Computed values

According to r2SCAN, Rb-site Ba (6-fold site) in cubic Rb3RhH6 (Fm-3m, no. 225) (1/12 substitution) has a ΔE_sub of 1.0 eV.
According to SevenNet-0 (machine-learned potential), Ga-site Sn in trigonal ordered Sc0.5Ga0.5N (P3m1, no. 156) (1/9 substitution) has a ΔE_sub of 0.8 eV.
At the HSE06 level, Sb substituting for Te (next to 1 Ag and 2 In) in AgIn5Te8 (P-42m) (1 in 16) shows a ΔE_sub of 1.3 eV.
According to LDA, Pd-site Co in rhombohedral Pd2Sn4Sb (R-3m, no. 166) (1/8 substitution) (remark: doubtful: it includes the strain energy of another functional's geometry) has a ΔE_sub of 0.9 eV.
At the HSE06 level, B-site N (site 2 of 5) in monoclinic magnesium heptaboride (MgB7) (C2/m, no. 12) (1/56 substitution) shows a ΔE_sub of 0.4 eV.
According to PBEsol, C-site N (site 2 of 2) in monoclinic Hf4Ti2Al3C3 (C2/c, no. 15) (1/6 substitution) (remark: doubtful) has a ΔE_sub of -2.0 eV.
According to r²SCAN+rVV10, Nb-site Mn in orthorhombic NbW2Ge2Si4 (Fmm2, no. 42) (1/4 substitution) (remark: doubtful: it includes the strain energy of another functional's geometry) has a ΔE_sub of 1.5 eV.
At the TM level, As-site Mo in tetragonal Cu3AsS4 (I-42m, no. 121) (1/4 substitution) (remark: doubtful: it includes the strain energy of another functional's geometry) shows a ΔE_sub of -0.8 eV.
At the MACE-MPA-0 (machine-learned potential) level, Ag substituting for Pb (8-fold site) in PbZrO3 (Pbam) (1 in 8) shows a ΔE_sub of 2.1 eV.
According to r²SCAN+rVV10, Rh-site Ag in rhombohedral Sc4RhNi2Zn (R-3m, no. 166) (1/4 substitution) has a ΔE_sub of 1.9 eV.
At the HSE06 level, Te-site Br (next to 3 Sc) in trigonal Sc2GeSb2Te7 (P-3m1, no. 164) (1/21 substitution) (remark: doubtful: it includes the strain energy of another functional's geometry) shows a ΔE_sub of -0.1 eV.
At the HSE06 level, Sn substituting for In in CoNi2InSb (P-6m2) (1 in 6) (remark: doubtful: it includes the strain energy of another functional's geometry) shows a ΔE_sub of -3.0 eV.
At the LDA level, Sn-site Sb (site 2 of 3) in triclinic ordered Sn0.5Ge0.5 (P-1, no. 2) (1/12 substitution) (remark: doubtful: it includes the strain energy of another functional's geometry) shows a ΔE_sub of 0.5 eV.
At the PBEsol level, Sn-site Bi in orthorhombic SnAl4O7 (Pmn2_1, no. 31) (1/4 substitution) shows a ΔE_sub of 2.0 eV.
According to PET-OMat-S (machine-learned potential), Pb-site Bi (site 1 of 4) in triclinic Pb7Se2Te5 (P-1, no. 2) (1/14 substitution) has a ΔE_sub of 0.7 eV.
At the SCAN+rVV10 level, C-site S (next to 2 Hf, 3 Ta and 1 V) in monoclinic HfTa4VC4 (P2/m, no. 10) (1/16 substitution) (remark: doubtful: it includes the strain energy of another functional's geometry) shows a ΔE_sub of 1.2 eV.